| formula | symmetry | expt. | theory | remark | energy of formation [eV per atom] |
|---|---|---|---|---|---|
| Ti4ZnC2P | P-6m2 | - | r2SCAN | - | -0.89 |
| CoCu7 | Fm-3m, #225 | - | PBEsol | not the ground state | 0.09 |
| BAl4PSb4 | R3m, #160 | - | HSE06 | - | -0.11 |
| WIn2O6 | P-31m, #162 | - | PBEsol | - | -1.80 |
| galena (PbS) | Fm-3m, #225 | formation enthalpy -100.4 kJ/mol (298 K) | RPA@r2SCAN | doubtful: it includes the strain energy of another functional's geometry | -0.70 |
| Sc3CuAl3Ge2 | P-62m | - | HSE06 | doubtful: it includes the strain energy of another functional's geometry | -0.69 |
| Hf4AsSnN2 | P-6m2, #187 | - | OFR2 | - | -1.30 |
| Heusler TiPd2Sn | Fm-3m | - | HSE06 | doubtful: it includes the strain energy of another functional's geometry | -0.77 |